DFT results

crystal  symmetry  functional  Wulff area fraction of the main facet family from slabs relaxed with a machine-learning potential but not with DFT [%]  elongation of the Wulff polyhedron based on surface slabs relaxed by a machine-learned force field instead of DFT  equilibrium morphology sphericity (slabs optimised by ML potential, not by DFT)
trigonal KLi5Nb6O12  #164  a learned potential, on slabs that it relaxed and DFT didn't  62  1  0.72